mBJ gives Ge2ZrSnO6 (space group Fm-3m) a mean electron mass of 0.37 m_e.

LDA predicts that Cd5SeTe4 (space group I-4, no. 82) (ε_[110] = +3%, uniaxial) has a mean electron mass of 0.04 m_e.

PBEsol predicts that Mg3ZnO4 (space group C2/m) (-2.4% biaxial strain in the (001) plane) has a mean electron mass of 0.33 m_e.

TPSS predicts that Si2P2O (space group Cmc2_1, no. 36) (+2% equibiaxial strain in (001), other strain components zero) has a mean electron mass of 0.48 m_e.